formula, symmetry, case, theory, remark, result
Zn4Si3GeO12, P-1, -, DFT-PBEsol, -, ΔEf -2.03 eV atom⁻¹
MgNiO3, Pnma, -, HSEsol, -, theoretical electronic band gap 1.07 eV
VSn4S3Se7, P3m1, "In substituting for Sn (site 2 of 4), 1 in 12", rVV10, "doubtful: the cells may differ in a second way, such as a distortion that only some of them made, so their differences needn't come from the stated change", total spin moment ms of the cell 3.35 μB
Y3Ni2CuAl3, P-62m, "(10-10) surface, 6.0 Å film", vdW-DF3-opt2, -, DOS near EF (about ±0.2 eV) 0.728 states/eV per atom